Simulation summary

DFT-r2SCAN predicts that AuGe12Si16P3 (P1, no. 1) has a mean Bader basin volume (Au) of 26.3 Å³, a mean Bader basin volume (Ge) of 22.3 Å³, a mean Bader basin volume (Si) of 19.2 Å³ and a mean Bader basin volume (P) of 23.1 Å³. DFT-r2SCAN predicts that Ba2Ag3Zn2 (Cmcm) has a reflectance (450 nm) of 56 %, a reflectance (550 nm) of 66 %, a reflectance (633 nm) of 66 % and a reflectance (650 nm) of 66 %. DFT-r2SCAN predicts that VW (Cmmm) (remark: metallic, and in good metals electrons carry most of the heat) has an electronic thermal conductivity by Wiedemann Franz at 300 K of 82 W/(m K), a bulk over shear modulus of 3.16, a longitudinal sound speed of 5.22 km/s, a transverse sound speed of 2.46 km/s, a mean sound speed of 2.77 km/s, a Debye temperature of 338 K and a minimum lattice thermal conductivity of 0.95 W/(m K). DFT-r2SCAN predicts that CuSn (Cmcm, no. 63) has a plasma frequency of 8.24 eV, a rms Fermi velocity of 12.5 ×10⁵ m/s, a resistivity times mean free path of 9.39 ×10⁻¹⁶ Ω m², a lowest plasma frequency of 7.37 eV, a highest plasma frequency of 8.99 eV and a resistivity times mean free path along best axis of 8.00 ×10⁻¹⁶ Ω m². r2SCAN+U predicts that Mg2Cr3O8 (P-1) has an elastic constant (C24) of 30.9 GPa, an elastic constant (C25) of -8.9 GPa, an elastic constant (C26) of -13.9 GPa, an elastic constant (C34) of -29.7 GPa, an elastic constant (C35) of 11.7 GPa and an elastic constant (C36) of 10.8 GPa. DFT-r2SCAN gives HfSi2O6 (C2/c, no. 15) a hole mass (along c) of 1.9 m_e and a hole mass (along b) of 3.4 m_e. DFT-r2SCAN predicts that Y2V4Fe3C3 (C2/c, no. 15) has an electrons per atom (filled shells, Y 4d) of 2.3, a band centre from the Fermi level (filled shells, Y 4d) of -2.58 eV, an electrons per atom (filled shells, V 3d) of 3.8, a band centre from the Fermi level (filled shells, V 3d) of -2.32 eV, an electrons per atom (filled shells, Fe 3d) of 6.7 and a band centre from the Fermi level (filled shells, Fe 3d) of -2.56 eV. r2SCAN+rVV10 gives La3GeI3 (I4132) a states at Fermi level with spin-orbit coupling of 0.41 per eV per atom. DFT-HSE06 gives C16H14Cl2N2 (P-1, no. 2) a computed least direct gap of 4.14 eV and a computed band gap with spin-orbit coupling of 4.10 eV. DFT-r2SCAN gives CaPdPtIn (F-43m, no. 216) a colour CIELAB (L*) of 83, a colour CIELAB (a*) of 4, a colour CIELAB (b*) of 17 and a colour CIELAB (C*) of 17. DFT-HSE06 predicts that Cs3Fe2Br9 (P63/mmc) has a computed least direct gap of 2.54 eV. DFT-r2SCAN gives LaY2ScSe4 (P2/m, no. 10) a states at the Fermi level of 0.59 per eV per atom. DFT-r2SCAN gives CaCoIrAs2 (I-4m2) a nearest neighbours (Co–As) of 2.41 Å, a nearest neighbours (Ir–As) of 2.41 Å and a nearest neighbours (Ca–As) of 3.21 Å. r2SCAN+U predicts that SrZnV(PO4)2 (P-1, no. 2) has a formation energy of -2.7 eV/atom. DFT-r2SCAN gives FrRh5S8 (C2/m, no. 12) an energy above hull of 0.0 meV/atom, a density of 6.12 g/cm³ and a formation energy with spin-orbit coupling of -0.693 eV/atom. DFT-r2SCAN gives Ti2TaRu5B2 (P4/mbm) a nearest neighbours (Ru–B) of 2.18 Å, a nearest neighbours (Ta–Ru) of 2.61 Å and a nearest neighbours (Ti–B) of 2.66 Å.